- (101)-oriented alpha-cristobalite SiO2 with a silanol number of 4.9 OH/nm2 (all single silanols), reaction O-GaEt2* + H2 → O-GaHEt* + C2H6 (co-reactant's ligand exchange; following O-H* + GaEt3 → O-GaEt2* + C2H6; the grafted Ga is bonded to one O and one OH of the surface), 1.63 nm² surface cell: HSE06-D3(BJ)//r2SCAN+rVV10 vacuum-referenced LUMO level of the slab after the step and desorption of any gaseous product -1.24 eV
- otherwise H-covered Si(001)-2×1, reaction C3H7* → H* + C3H6(g) (β-hydride elimination; the group's β H atom goes to the Si atom that bore the alkyl) at the two atoms of one dimer (Si-C3H7 and Si-H), 2.36 nm² cell: HSE06-D3(BJ)//r2SCAN+rVV10 (remark: its k-points omit Γ, so the gap may be too wide) vacuum-referenced LUMO level of the slab after the step and desorption of any gaseous product -3.22 eV
- hydroxylated monoclinic ZrO2(001) surface bearing 7.5 bridging OH per nm², reaction O-Ti(NMe2)3* + H2O → O-Ti(NMe2)2(OH)* + HNMe2 (co-reactant's ligand exchange; following O-H* + Ti(NMe2)4 → O-Ti(NMe2)3* + HNMe2; the grafted Ti is bonded to two O and one OH of the surface), 1.07 nm² surface cell: HSE06-D3(BJ)//r2SCAN+rVV10 vacuum-referenced LUMO level of the slab after the step and desorption of any gaseous product -2.12 eV
- amorphous InGaZnO4 with a surface OH density of 6.9 nm⁻², reaction O-H* + SiMe3(NHSiMe3) → O-SiMe3* + SiMe3(NH2) (first ligand exchange), 1.16 nm² surface cell: HSE06-D3(BJ)//r2SCAN+rVV10 (remark: one patch of a glass that a learned potential made) vacuum-referenced LUMO level of the slab after the step and desorption of any gaseous product -3.59 eV
- (0001) face of β-Si3N4 bearing 6.0 NH2 and 6.0 NH per 100 Å², reaction N-Ti(NH2)(NMe2)2* + NH3 → N-Ti(NH2)2(NMe2)* + HNMe2 (co-reactant's ligand exchange; following N-H* + Ti(NMe2)4 → N-Ti(NMe2)3* + HNMe2 and then N-Ti(NMe2)3* + NH3 → N-Ti(NH2)(NMe2)2* + HNMe2; the grafted Ti is bonded to one NH of the surface), 1.50 nm² surface cell: HSE06-D3(BJ)//r2SCAN+rVV10 vacuum-referenced LUMO level of the slab after the step and desorption of any gaseous product -0.94 eV
- amorphous Ta2O5 with a surface OH density of 4.7 nm⁻², reaction O-H* + O-Hf(C5H5)(NMe2)2* → (O)2Hf(C5H5)(NMe2)* + HNMe2 (later ligand exchange; following O-H* + HfCp(NMe2)3 → O-Hf(C5H5)(NMe2)2* + HNMe2; the grafted Hf is bonded to one O of the surface), 1.27 nm² surface cell: HSE06-D3(BJ)//r2SCAN+rVV10 (remark: one patch of a glass that a learned potential made; the starting surface has a lower form) vacuum-referenced LUMO level of the slab after the step and desorption of any gaseous product -2.22 eV
- hydroxylated monoclinic HfO2(001), with 7.6 bridging OH per nm², reaction O-H* + (O)2Zr(C5H5)(NMe2)* → (O)3Zr(C5H5)* + HNMe2 (later ligand exchange; following O-H* + ZrCp(NMe2)3 → O-Zr(C5H5)(NMe2)2* + HNMe2 and then O-H* + O-Zr(C5H5)(NMe2)2* → (O)2Zr(C5H5)(NMe2)* + HNMe2; the grafted Zr is bonded to three O of the surface), 1.06 nm² cell: r2SCAN+rVV10 vacuum-referenced LUMO level of the slab after the step and desorption of any gaseous product -2.54 eV, shift in the cell's dipole toward the vacuum after the step and purge of any gaseous product, referenced to the pre-step surface -0.04 e Å
- H-terminated Ge(100)-(2×1) (one H per dimer atom), etch step (*Ge)2(*GeH)Ge• + HCl(g) → (*Ge)2(*GeH)GeCl + H(g) (the dangling bond taking Cl from HCl), 1.28 nm² supercell: r2SCAN+rVV10 (remark: its k-points omit Γ, so the gap may be too wide) vacuum-referenced energy of the slab's lowest unoccupied state after reaction and desorption of any volatile product -3.83 eV
- otherwise H-covered Si(001)-2×1, with its top layer of Ge, reaction Ga(C2H5)2* → GaH(C2H5)* + C2H4(g) (β-hydride elimination; the group's β H atom goes to the Ga atom that bore the alkyl) at the two atoms of one dimer (Ge-Ga(C2H5)2 and Ge-H), 2.36 nm² surface cell: r2SCAN+rVV10 (remark: its k-points omit Γ, so the gap may be too wide) vacuum-referenced LUMO level of the slab after the step and desorption of any gaseous product -3.17 eV
- hydroxylated α-Al2O3(0001), with 15.3 bridging OH per nm², reaction O-H* + Al(iBu)3 → O-Al(iBu)2* + isobutane (first ligand exchange), 1.37 nm² cell: HSE06-D3(BJ)//r2SCAN+rVV10 vacuum-referenced LUMO level of the slab after the step and desorption of any gaseous product -1.03 eV
- (110) surface of GaP, otherwise clean, reaction AsH3(g) + CH3* → AsH2* + CH4(g) (exchange with a surface group; the molecule's H atom bonds to the surface group's C atom, and the rest of the molecule stays on the surface) at a surface Ga atom, a neighbouring P is H-terminated, 1.25 nm² supercell: HSE06-D3(BJ)//r2SCAN+rVV10 (remark: its k-points omit Γ, so the gap may be too wide) vacuum-referenced LUMO level of the slab after the step and desorption of any gaseous product -3.64 eV